Computed values

- amorphous InGaZnO4 (cooled at 3 K/ps), O atom (bonded to 1 In, 1 Ga and 1 Zn; 3.20 Å from the defect) at interstitial H (charge -1; as a hydroxyl; nearest metals Ga at 2.3 Å, Ga at 2.5 Å, In at 2.7 Å, In at 2.9 Å and Ga at 2.9 Å): HSE06 on r²SCAN geometries (remark: such values missed their lab check; a learned potential made the glass; it may ionize in a larger cell; metals trap two of the electrons, and in HSE06 such forms are almost never as stable as charge +1; includes a lasting rearrangement of the glass) nuclear quadrupole coupling constant C_Q of ¹⁷O 4.87 MHz